Calculated properties

crystal, case, theory, remark, harmonic wavenumber (intensity-weighted mean) [cm-1]
otherwise H-passivated Si(001)-(2×1) surface, "band of the rock of SiH3 bonded to Ge (2 modes per cell) at the reacting site after the step SiH3Cl(g) → SiH3* + Cl* (at neighbouring atoms of two dimers in one row (bare Ge and bare Ge)), 2.4 nm² cell", DFT (PBEsol), the product may have lower forms, 482
Q³ α-cristobalite SiO2(101) surface (4.9 SiOH nm⁻²), "band of the bend of OH bonded to Hf (2 modes per cell) at the reacting site after the step Hf-O-H* + SiH3(NiPr2) → Hf-O-SiH3* + HNiPr2 (earlier: HfCl4 binds at O-H and loses Cl as HCl, then H2O replaces the grafted group's Cl with OH, releasing HCl (three times)), 1.6 nm² cell", rev-vdW-DF2, "such values missed their lab check in r2SCAN+rVV10; the product may have lower forms; less sure, as it couples to atoms that were held", 629